Simulation summary

DFT-r2SCAN run on orthorhombic YSc₂AlN₄ (Cccm) (remark: doubtful) finished: electron effective mass = 0.29 m_e
DFT-PBE run on WTe₂, atomically thin sheet finished: WF = 4.33 eV